Formula & Case & Theory & Total spin magnetic moment of the cell [μ_B] & Highest spin moment of any atom [μ_B] \\
\hline
hexagonal LaH$_3$O$_3$ & neutral $\mathrm{Va_{H}}$, 28-atom cell & mBEEF & 1 & 0.737 \\